Calculated properties

(110) TiZr2Mg2 surface (#139), 8.5 Å film
functional: r2SCAN
density of states within about 0.2 eV of the Fermi level: 1.109 states/eV per atom

(100) CuCoTi6 surface (#139), 10.5 Å film
functional: N12
density of states within about 0.2 eV of the Fermi level: 1.313 states/eV per atom

(11-20) AlPdMgBa surface (#160), 11.2 Å film
functional: HSE06
density of states within about 0.2 eV of the Fermi level: 0.612 states/eV per atom

(010) MoWGe2Si2 surface (#38), 6.9 Å film
functional: LDA
remark: doubtful
density of states within about 0.2 eV of the Fermi level: 0.675 states/eV per atom

Zn2Cu3Mg, (10-10) film, about 11 Å thick, with Ag for the outermost Cu
functional: SG4
remark: doubtful
density of states within about 0.2 eV of the Fermi level: 0.386 states/eV per atom

(001) Al2CoY surface (#63), 14.0 Å film
functional: PBEsol
density of states within about 0.2 eV of the Fermi level: 0.646 states/eV per atom

AuPd2Y3Mg3, (10-10) film, about 13 Å thick (on the ordered crystal's own axes)
functional: r2SCAN
density of states within about 0.2 eV of the Fermi level: 0.819 states/eV per atom

(010) Zn5Sc6Si surface (#65), 21.0 Å film
functional: PBEsol
density of states within about 0.2 eV of the Fermi level: 0.900 states/eV per atom